Calculated properties

According to MS1, Ge5Si [No. 11] (remark: doubtful: it includes the strain energy of another functional's geometry) has a formation energy from the elements of 0.02 eV atom⁻¹.
According to SOGGA, ScGeTe4 [Cmc21] (remark: doubtful: it includes the strain energy of another functional's geometry) has a formation energy from the elements of -0.48 eV atom⁻¹.
According to SevenNet-l3i5 (machine-learned potential), ordered Ta3W0.5Mo0.5 [No. 139] has a formation energy from the elements of -0.06 eV atom⁻¹.
At the BEEF-vdW level, In2Ga2Te3S3 [Cm] shows a formation energy from the elements of -0.42 eV atom⁻¹.
At the DFT-PBEsol level, Mg3Au2Zn2 [No. 65] shows a formation energy from the elements of -0.34 eV atom⁻¹.
According to WC, ZnAl2SeTe3 [P1] (remark: doubtful: it includes the strain energy of another functional's geometry) has a formation energy from the elements of -0.50 eV atom⁻¹.
At the DFT-HSE06 level, Ga3Al2N3P2 [No. 160] (remark: doubtful: it includes the strain energy of another functional's geometry) shows a formation energy from the elements of -0.45 eV atom⁻¹.
According to optB88-vdW, Pd6AgAlGa [No. 42] (remark: doubtful: it includes the strain energy of another functional's geometry) has a formation energy from the elements of -0.45 eV atom⁻¹.
At the DFT-PBEsol level, Sc2Ir3Zn [No. 164] shows a formation energy from the elements of -0.73 eV atom⁻¹.
At the DFT (LDA) level, AlBAs2 [No. 160] (remark: doubtful: it includes the strain energy of another functional's geometry) shows a formation energy from the elements of -0.02 eV atom⁻¹.
At the DFT-HSE06 level, CrZrCN [No. 160] (remark: not the ground state; doubtful: it includes the strain energy of another functional's geometry) shows a formation energy from the elements of -0.81 eV atom⁻¹.
According to DFT-HSE06, TaPd [P4/mmm] (remark: doubtful: it includes the strain energy of another functional's geometry) has a formation energy from the elements of -0.35 eV atom⁻¹.